First-principles data

Q: What does r2SCAN give for Ga2PdCo [#123]?
A: The calculated band gap is 0.00 eV.

Q: What does r2SCAN+rVV10 shifted to the HSE06 gap give for NpPb2KBr8 [#10]?
A: The long-wavelength index of refraction is 1.93, the high-frequency dielectric constant is 3.73, the refractive index at 589 nm is 2.00, the optical birefringence (λ → ∞) is 0.049, the birefringence Δn at 589 nm is 0.062 and the constringence is 19.

Task: estimate the r2SCAN result for WVTa6 [#65].
Answer: plasma energy ħω_p 4.26 eV, Fermi velocity vF (rms) 3.50 ×10⁵ m/s, ρ·λ 10.6 ×10⁻¹⁶ Ω m², minimum unscreened plasma frequency 4.01 eV, highest plasma frequency ωp in any direction 4.45 eV and figure of merit ρλ along the optimal transport axis 9.88 ×10⁻¹⁶ Ω m²

Q: What does r2SCAN give for Nb6IrAu [Pm-3]?
A: The absorptive part of the interband relative permittivity at 3 eV is 18 and the absorptive part of the interband relative permittivity at 5 eV is 10.

Task: estimate the r2SCAN result for Ge2ON2 [#36].
Answer: hole effective mass along [001] 1.4 m₀, hole eff. mass (b direction) 2.2 m₀ and hole mass along the a-axis 7.3 m₀

Q: What does r2SCAN give for CuEr2Ge4O12 [#2]?
A: The C44 is 46.2 GPa, the C55 is 58.8 GPa, the C66 is 49.7 GPa, the C14 is -11.0 GPa, the C15 is -3.0 GPa and the C16 is -16.6 GPa.

Task: estimate the r2SCAN result for Ga2IrRh4Cr [#123].
Answer: closest Cr–Rh contact distance 2.62 Å, closest Rh–Ga contact distance 2.62 Å and closest Rh–Ir contact distance 2.69 Å

Task: estimate the r2SCAN result for FeCuS4 [#10].
Answer: g(EF) 0.38 per eV per atom

Q: What does r2SCAN+rVV10 give for LiUO2(PO4)·4H2O [P4/n]?
A: The mean Bader effective charge QB of Li is 0.91 e, the mean Bader effective charge QB of U is 3.11 e, the mean Bader effective charge QB of H is 0.63 e, the mean Bader effective charge QB of P is 3.88 e and the mean Bader effective charge QB of O is -1.30 e.

Q: What does r2SCAN give for KSiF5 [#44]?
A: The energy separation ΔE to the next valence band is 0.44 eV.

Task: estimate the HSE06 result for GaTlNa2F6 [#146].
Answer: calculated Eg (direct) 6.04 eV, bandgap calculated with spin–orbit coupling (SOC) 5.62 eV and calculated smallest same-k valence-to-conduction gap with SOC 5.86 eV

Q: What does r2SCAN give for AlCo2Si2 [#164]?
A: The electric field gradient Vzz at Co is 0.81 ×10²¹ V/m², the Co quadrupolar asymmetry parameter ηQ is 0.00, the magnitude of the Co quadrupole coupling constant is 8.19 MHz, the highest zero-field quadrupole resonance frequency of the Co nuclei is 1.75 MHz, the electric field gradient Vzz at Al is 4.17 ×10²¹ V/m² and the Al quadrupolar asymmetry parameter ηQ is 0.00.